Calculated properties

[ωB97M-V//r²SCAN+rVV10] amorphous SiO2 with 4.1 OH per nm², reaction O-H* + O-V(NMe2)3* → (O)2V(NMe2)2* + HNMe2 (later ligand exchange; following O-H* + V(NMe2)4 → O-V(NMe2)3* + HNMe2; the grafted V is bonded to one O of the surface), 1.45 nm² cell (remark: r2SCAN+rVV10 missed its lab check on barriers; a higher saddle may lie on the way; one patch of a glass that a learned potential made): activation barrier = 0.62 eV, reverse barrier (from the adsorbed products) = 0.67 eV, overall barrier (largest rise from any state to a later one, desorption included) = 0.70 eV
[HSE06-D3(BJ)//r²SCAN+rVV10] a-Si3N4 surface at coverages of 4.3 nm⁻² for NH2 and 4.3 nm⁻² for NH, etch step (*N)2(*NH)Si(NH2) + HF(g) + H2O(g) → (*N)2(*NH)SiF + H2O(g) + NH3(g) (HF replacing NH2, with H2O as the proton's relay), four-coordinate Si site, Si-N = 1.71/1.71/1.81/1.85 Å in the initial state, 1.71 Å bond dissociates, 1.16 nm² periodic cell (remark: r2SCAN+rVV10 missed its lab check on barriers; a higher saddle may lie on the way; its edge-sharing tetrahedra may be unusually reactive; one patch of a glass that a learned potential made; one site of one small amorphous model; the saddle covers only part of the step; the surface is metastable, as it has a lower form): activation barrier (from the adsorbed state) = 1.33 eV, transition-state energy (relative to the separated reactants) = -0.36 eV, reverse barrier (from the adsorbed products) = 1.50 eV
[rev-vdW-DF2//r²SCAN+rVV10] slab of Ge(111) whose top-layer atoms are each capped with one H, etch step (*Ge)SiH2F + HCl(g) → *GeH + SiH2ClF(g) (HCl breaking the last Si-Ge back bond), simulation cell of 1.25 nm² (remark: r2SCAN+rVV10 missed its lab check on barriers): activation barrier (from the adsorbed state) = 1.06 eV, transition-state energy (relative to the separated reactants) = 0.85 eV, reverse barrier (from the adsorbed products) = 1.64 eV, overall barrier (largest rise from any state to a later one, desorption included) = 1.06 eV
[ωB97M-V//r²SCAN+rVV10] Si(100)-(2×1) with 0.5 ML NH2 and 0.5 ML H, one of each per dimer, every NH2 on the same side of the dimer row, reaction N-H* + SiH2Cl2 → N-SiH2Cl* + HCl (first ligand exchange), A = 1.18 nm² per surface cell (remark: r2SCAN+rVV10 missed its lab check on barriers; a barrierless path may exist; a lower path may exist; the saddle covers only part of the step): activation barrier (from the adsorbed state) = 0.32 eV
[ωB97M-V//r²SCAN+rVV10] fluorinated α-Al2O3(0001), θ(F) = 10.2 nm⁻², ligand transfer F* + AlCl(CH3)2 → CH3* + AlFCl(CH3), which hands CH3 to a top Al atom (originally bonded to 2 O and 2 F; already with 2 CH3 in place of as many F), surface area of 1.37 nm² per cell (remark: r2SCAN+rVV10 missed its lab check on barriers; a lower path may exist; the barrier may be largely the molecule's release from another site; the starting surface has a lower form): activation barrier (from the adsorbed state) = 2.68 eV, transition-state energy (relative to the separated reactants) = 1.12 eV, reverse barrier (from the adsorbed products) = 0.45 eV